HSE06 on r2SCAN+rVV10 geometries predicts that wz-GaN with a cation-site Gd concentration of 16.7% ((0001) film, 0% biaxial strain, one Ga$_{40}$Gd$_{8}$N$_{48}$ SQS) (remark: this method missed its lab check; 4f levels left out) has a calculated E$_{gap}$ (counting any defect levels) of 3.09 eV. PBEsol predicts that a 5-atom Ti cluster on bare TiN(111), ending in Ti (lowest-energy structure lying parallel to the surface) (remark: the slab's magnetism may be an artefact) has a minimum intra-cluster Ti-Ti bond length of 2.70 Å, a minimum distance to surface Ti atoms of 2.66 Å, a total Hirshfeld spin moment of the cluster of 1.8 μ_B and a cluster/support interaction energy with the isolated cluster kept at its adsorbed geometry (positive for attraction) of 15.82 eV. r2SCAN+rVV10//rev-vdW-DF2 predicts that Zn(Me-amd) adsorbed on Ir(111) (Me-amd: N,N'-dimethylacetamidinate) (remark: the same calculation in rev-vdW-DF2 missed its lab check; some starts fell apart, so it may be short-lived) has a formation energy (reference phases: Zn(s), CH$_{4}$(g), NH$_{3}$(g), H$_{2}$(g)) of 2.67 eV. rev-vdW-DF2 gives Co(iPr-dad) adsorbed on Co/Si-terminated CoSi(100) (iPr-dad: 1,4-diisopropyl-1,4-diazabutadiene) a max. C-N bond length (adsorbate) of 1.51 Å and a max. Co-C bond length (adsorbate) of 2.15 Å. PBEsol on HSE06 geometries predicts that a pair made of an aluminum vacancy and carbon on the nitrogen site in AlN (aluminum nitride) (charge -1, spin 1/2, about Cs symmetry, nucleus: Al with 4 N at 1.86 to 1.89 Å, 1.89 Å from the atom with the most spin) (remark: this charge is never the stable one) has a ²⁷Al quadrupolar coupling constant of -4.12 MHz and a N↑ − N↓ in the atom's Voronoi cell of 0.004 electrons. optB88-vdW//rev-vdW-DF2 gives CH$_{2}$NH/TiSi(210) (Si termination, lattice parameters b < c < a) (remark: the same calculation in rev-vdW-DF2 missed its lab check on binding energies) a Gibbs free energy change on adsorption (harmonic) at 200 °C and 10 Pa of -0.26 eV, a Gibbs free energy change on adsorption (harmonic) at 300 °C and 10 Pa of 0.02 eV and a Gibbs free energy change on adsorption (harmonic) at 400 °C and 10 Pa of 0.29 eV. RPBE at r2SCAN's lattice predicts that a silicon antisite on the carbon site in 4H-silicon carbide (P6$_{3}$mc) (4H polytype, charge +1, nearly C3v symmetry) (remark: may depend on the cell's size and k-points) has a mean separation of the defect's silicon atom from 4 neighbouring silicon atoms of 2.178 Å. PBE0-D3(BJ)//ωB97X-D3(BJ) predicts that the F⁻ + CF$_{2}$CHCF$_{2}$⁺ ion-pair channel of gas-phase CF$_{3}$CH=CF$_{2}$ under electron impact (parent molecule: 1,1,3,3,3-pentafluoropropene) (remark: not checked against measurements) has a thermochemical threshold at 0 K of 9.04 eV. rev-vdW-DF2//r2SCAN+rVV10 gives the reaction HfI3* + F* + HI(g) → HfI4* + HF(g) at a top Hf atom (originally bonded to 5 F and 1 O) on amorphous HfO$_{2}$ with 6.7 F/nm² (1.19 nm² supercell) (remark: not checked against measurements; a state may be metastable; one patch of a glass that a learned potential made; the surface is metastable, as it has a lower form) a reaction energy ΔE for taking up the ligand of 0.29 eV. LAK on r2SCAN geometries predicts that a Zn atom (with a share of the trapped electrons; neighbours O at 1.94 and 2.06 Å; nearest metal Zn at 2.50 Å; 1.07 Å from the defect) at an O vacancy holding one H (charge -1; as H on metal; the missing O was bonded to 4 Zn; nearest metals Zn at 1.1 Å, Zn at 1.6 Å, Zn at 2.2 Å, Zn at 3.2 Å and Zn at 3.3 Å) in amorphous In-Ga-Zn-O (In:Ga:Zn = 1:1:4) (remark: such values missed their lab check; a learned potential made the glass; metals trap two of the electrons, and in HSE06 such forms are almost never as stable as charge +1; includes a lasting rearrangement of the glass) has a ⁶⁷Zn quadrupolar coupling constant C_Q of 40.6 MHz and a quadrupole asymmetry parameter η of 0.68. PBEsol ΔSCF on r2SCAN geometries gives interstitial Ag in α-quartz SiO2 (P3221) (charge +1, atom: Ag with 6 O at 2.23 to 2.61 Å, part of the defect) (remark: such values missed their lab check, which had only other elements; less sure, as charge may have moved towards the hole) an Ag 3d binding energy minus that of silver substituting for silicon in charge state -1 of 0.53 eV. ωB97X-D3(BJ) gives gaseous CHBr (name: bromomethylene) (remark: a ground state's spin is unsure) a ZPE correction of 0.294 eV. r2SCAN predicts that an O atom (bonded to 1 In and 2 Ga; 3.47 Å from the defect) at interstitial H (charge -1; as H on metal; nearest metals In at 1.8 Å, Zn at 2.0 Å, Zn at 2.5 Å, Ga at 3.2 Å and Zn at 3.2 Å) in amorphous InGaZnO$_{4}$ cooled from the melt at 270 K/ps (remark: not checked against measurements; a learned potential made the glass; usually not the lowest form at this charge; includes a lasting rearrangement of the glass; without the cell's charged background, about 0.2 eV higher per unit of positive charge; with the core hole its sign may differ) has an initial-state oxygen 1s core-electron binding energy minus its mean value in the film without defects of 0.17 eV and an O 1s binding energy shift without final-state effects, relative to the same atom in the absence of the defect of -0.01 eV. ωB97M-V/C-PCM//B3LYP-D4 predicts that the aqueous reaction Si(NH$_{2}$)$_{2}$(OH)-NHSiH$_{3}$ + F⁻ + NH$_{4}$⁺ (Si–N cleavage, silicon nitride cluster model) (3 extra explicit H2O, [preassociated etchant] = 1 M, associative mechanism) (remark: this method missed its lab check) has a Gibbs energy change ΔG for forming the prereaction complex from the separated reactants at 25 °C of 14.8 kJ/mol, a Gibbs free energy change at 25 °C from the separated reactants to transition state 1 (Si-F bond-forming step) of 52.9 kJ/mol, a G(first intermediate, adduct) − G(separated reactants) at 25 °C of 29.3 kJ/mol, a relative Gibbs energy of the adduct INT2 (25 °C, separated reactants as zero) of -12.9 kJ/mol, a ΔG(separated reactants → adduct IM3) at 25 °C of 13.0 kJ/mol and a free energy of the H-transfer transition state TS4 relative to the isolated reactants at 25 °C of 48.4 kJ/mol. ωB97M-V//ωB97X-D3(BJ) predicts that the gas-phase dissociative ionization e⁻ + V(SH) → V + SH⁺ + 2 e⁻ (remark: not checked against measurements; a ground state's spin is unsure) has a thermochemical threshold at 0 K of 13.51 eV. ωB97M-V/SMD//B3LYP-D4 with no outer waters gives the exchange reaction C$_{2}$H$_{2}$O$_{4}$ + [VO$_{2}$(OH)$_{2}$]⁻ ⇌ H$_{2}$O + [VO$_{2}$(C$_{2}$O$_{4}$)(H$_{2}$O)]⁻ in aq. solution (ligand, in any protonation state: oxalate) (remark: not checked against measurements, and ωB97M-V/SMD's mean absolute error on binding constants is 8.1 log units) a log10(K$_{eq}$) at T = 25 °C of 7.6 and a standard Gibbs free energy of reaction at 25 °C of -43.2 kJ/mol. PBEsol predicts that polar orthorhombic ZrO$_{2}$ (space group Pca2_1) with 12.5% of the cations replaced by La and 12.5% by Ta (zero stress, single Zr$_{24}$La$_{4}$Ta$_{4}$O$_{64}$ SQS cell, homogeneous polarization switching with polar and spacer layers interchanged) (remark: not checked against measurements; the polar phase is strongly distorted) has an energy barrier to polarisation reversal, ΔE$_{b}$ of 14.3 meV per formula unit, a ΔE between final and initial polarization states, E$_{final}$ − E$_{initial}$, with dopants kept on their original sites of -8.6 meV per formula unit and a half of the polarisation reversal 2P_s along the c-axis of 40.2 μC/cm². PBE0-D3(BJ)/SMD//B3LYP-D4 predicts that the aqueous cleavage of the Si-O bond of Si(OSiH3)(OH)F-OSiH3 (a cluster model of SiO2) by H3PO4 (3 further explicit waters, etchant at 1 mol/L, associative path) (remark: this method missed its lab check) has a Gibbs energy change ΔG for forming the prereaction complex from the separated reactants at 25 °C of 7.2 kJ/mol, a G(first intermediate, adduct) − G(separated reactants) at 25 °C of 35.7 kJ/mol, a Gibbs free energy of the second transition state (H transfer) relative to the separated reactants at 25 °C of 50.7 kJ/mol, a relative Gibbs energy of the adduct INT2 (25 °C, separated reactants as zero) of 53.6 kJ/mol, a Gibbs free energy of TS3 (Si-O bond cleavage) relative to the separated reactants at 25 °C of 54.5 kJ/mol and a free energy of the product complex with respect to the isolated reactants at 25 °C of 24.6 kJ/mol. DD-RSH-CAM gives Zr on Sn's site in α-SnO (P4/nmm) (remark: a charge may not be stable; a further charge may be stable; this method missed its lab check) a q$_{max}$ (stable charge states) of 2 e and a lowest value of q among the stable charge states of 0.00 e. r2SCAN gives an O atom (neighbours Zn at 1.98 Å (which has 4 O), In at 2.10 Å (6 O), In at 2.15 Å (6 O), In at 2.28 Å (6 O)) in amorphous In-Ga-Zn-O (In:Ga:Zn = 5:1:6) (quenched, defect-free, sample ID 3) (remark: not checked against measurements; a learned potential made the glass) an initial-state oxygen 1s core-electron binding energy minus its mean value in the film without defects of -0.15 eV. r2SCAN+rVV10//rev-vdW-DF2 gives the reaction 3/10 Mo3Si(s) + MoCl5(g) → 19/10 MoCl2(s) + 3/10 SiCl4(g) (remark: this method missed its lab check, putting depositions too far uphill) a reaction energy from total electronic energies of -2.94 eV, a reaction Gibbs energy at 200 °C with all gaseous species at partial pressures of 1 bar of -2.02 eV, a reaction Gibbs energy at 300 °C with all gaseous species at partial pressures of 1 bar of -1.84 eV and a reaction Gibbs energy at 400 °C with all gaseous species at partial pressures of 1 bar of -1.66 eV. ωB97M(2)//PBE0-D3(BJ) gives the gas-phase reaction MgBr2 → MgBr + Br (remark: not checked against measurements) a BDE_298 of 388.9 kJ/mol. ωB97M-V//ωB97X-D3(BJ) predicts that the process PdO$_{2}$(g) + e⁻ → PdO(g) + O⁺(g) + 2e⁻ (remark: not checked against measurements; a ground state's spin is unsure; spin-contaminated) has a thermochemical threshold at 0 K of 16.07 eV. ωB97M-V//ωB97X-D3(BJ) predicts that the gas-phase dissociative ionization e⁻ + ZrCpBr3 → ZrBr3⁺ + Cp + 2 e⁻ (remark: not checked against measurements) has a thermochemical threshold at 0 K of 12.00 eV. r2SCAN gives the fcc Cu(111) / 1 atomic plane of bcc Ta(110) / fcc Cu(111) junction (stack listed bottom to top, 14:10:14 surface unit cells, maximum strain 2.1%, twist between close-packed rows of successive crystals 9° then 9°, leads aligned) (remark: an idealized interface; a layer is distorted or partly rebuilt; a lower structure may exist) a Cu–Ta interlayer distance (Cu underneath) of 2.28 Å and a d$_{min}$(Cu–Ta) between the lower Cu and the Ta of 2.60 Å. PBE0-D3(BJ)//ωB97X-D3(BJ) gives the gas-phase dissociative electron attachment e⁻ + Te(SiMe3)Cl → TeCl⁻ + SiMe3 (remark: not checked against measurements) a thermochemical threshold at 0 K of 0.57 eV. B2GP-PLYP-D3(BJ)//ωB97X-D3(BJ) gives the gas-phase dissociation NbCl4(NCO) → NbCl4 + NCO (remark: not checked against measurements) a D_0 of 3.44 eV. vdW-DF2 predicts that AlCl3 on the bare ruthenium (0001) surface (molecular adsorption, coverage 0.99 nm⁻²) (remark: at best metastable, as a reacted form is lower in r2SCAN+rVV10) has a length of the shortest adsorbate-to-surface Al-Ru bond of 2.55 Å. B3LYP-D4/C-PCM predicts that the aqueous cleavage of the Si-O bond of Si(OSiH3)2(OCH3)-OSiH3 (a cluster model of SiO2) by HF (3 further explicit waters, etchant at 1 mol/L, associative path) (remark: this method missed its lab check) has a Gibbs free energy increase at 25 °C between the two points that define the ωB97M-V barrier of 73.0 kJ/mol. ωB97M-V//r2SCAN+rVV10 predicts that AlMe3 adsorbed on bare β-Si3N4(10-10) (coverage 0.76 per nm², reacted: split into AlCH3 (on N) and 2 × CH3 (on Si), 2 Al-C bonds opened) (remark: not checked against measurements) has a reactive adsorption energy (against half a free Al2Me6 molecule) of -7.93 eV. HSE06 predicts that P21/c-phase Hf$_{0.5}$Zr$_{0.5}$O$_{2}$ with 6.25% of cation sites La, 6.25% of cation sites Ga and 3.12% of O sites vacant to compensate charge (zero external stress, random alloy modelled by one Hf$_{14}$Zr$_{14}$La$_{2}$Ga$_{2}$O$_{62}$ SQS) (remark: not checked against measurements) has a calculated E$_{gap}$ (counting any defect levels) of 5.55 eV. PBEsol on r2SCAN+rVV10 geometries gives (La, Al) co-substituted perovskite SrTiO$_{3}$ (1 La on Sr sites and 1 Al on Ti sites per 4 formula units) ((001) thin film with -3% in-plane biaxial strain, most stable arrangement tested, P2 phase, a ≤ b in pseudocubic notation) (remark: not checked against measurements; for one orientation of the dopants) an avg. Ti Born effective charge (BEC, aa component) of 6.47 e, a mean titanium dynamical effective charge along the b axis of 6.79 e, an average Born effective charge of Ti along the c axis of 5.96 e, an avg. Al Born effective charge (BEC, aa component) of 3.91 e, a mean aluminum dynamical effective charge along the b axis of 3.83 e and an average Born effective charge of Al along the c axis of 3.91 e.